Task: estimate the r2SCAN meta-GGA result for the Mössbauer hyperfine parameters of 119Sn in Lu5Sn3 in P63/mcm.
Answer: δIS (Sn, rel. to CaSnO3 or SnO2) 1.75 mm/s, quadrupole splitting ΔEQ of Sn -0.87 mm/s, electric field gradient (EFG) Vzz at tin nuclei 10.5 ×10²¹ V/m² and Sn-site field-gradient asymmetry parameter 0.02

Q: What does r2SCAN+U give for CoCr2TiO6 in R3?
A: The NN Ti–O separation is 1.89 Å, the NN Cr–O separation is 1.96 Å and the NN Co–O separation is 2.00 Å.

Q: What does r2SCAN+U+rVV10 give for TlCaFeBr5 in C2/c?
A: The calculated direct band gap is 2.85 eV and the calculated Eg^SOC is 2.82 eV.

Q: What does r2SCAN+rVV10 give for H2Se in Pbcm?
A: The hole effective mass along b is 1.4 mₑ, the c-axis hole mass mh,c is 1.9 mₑ and the effective mass of holes in the a direction is 2.5 mₑ.